First-principles data

| compound | functional | remark | specific resistance [fΩ m²] | mean electron reflection probability [%] | Landauer conductance per area [×10¹⁵ S/m²] |
|---|---|---|---|---|---|
| the (30-31)[1-210] symmetric tilt grain boundary in hcp Ti | r2SCAN + Landauer transport | this method missed its lab check | 3.18 | 65.5 | 0.2059 |
| Σ7 (41-50)[0001] symmetric tilt grain boundary in hcp Hf | r2SCAN + Landauer transport | this method missed its lab check; may include another fault beside the boundary; a lower structure may exist; may depend on the cell's size; the boundary is a wide layer | 3.74 | 65.8 | 0.1757 |